We ran PET-OMat-S (machine-learned potential) on RuCo (space group P4/mmm, No. 123) and found that its ΔE_mix vs. Fm-3m Co and Fm-3m Ru is 111.6 meV per atom.